Simulation summary

crystal, symmetry, system, functional, remark, result
WMo3Ru4, P-6m2, -, PBEsol, -, "near-Fermi-level density of states (DOS, window half-width ≈ 0.2 eV) 0.880 states/eV per atom; G_VRH 130.4 GPa; VRH Young's modulus 343.0 GPa; second-order elastic constant C11 479.7 GPa; second-order elastic constant C12 258.3 GPa; second-order elastic constant C13 179.5 GPa"
KHg2InSe4, I222, +1.5% shear strain between [100] and [010], PBEsol, -, static ε_r 11
TiW2Sn, Ama2, -, HSE03, -, calculated bandgap 0.0 eV
In2Te, Cmcm, -2% biaxial strain in the (100) plane, HSE06, -, volume per atom 30 Å3/atom
Ge3Si2C, P3m1, -, LDA, -, "near-Fermi-level density of states (DOS, window half-width ≈ 0.2 eV) 0.097 states/eV per atom; G_VRH 65.79 GPa; VRH Young's modulus 161.7 GPa; second-order elastic constant C11 182.2 GPa; second-order elastic constant C12 58.26 GPa; second-order elastic constant C13 44.85 GPa"
Hg2SnSiBi4, I-4, -, LDA, -, volume per atom 34 Å3/atom
Sn3Se2I2, C2/m, -, LDA, doubtful: it relaxed to a cell whose proportions differ from the given one's by over 8%, calculated bandgap 0.5 eV
Pb2Ge3C, Cm, -, LDA, doubtful: it includes the strain energy of another functional's geometry, E_f 0.6 eV per atom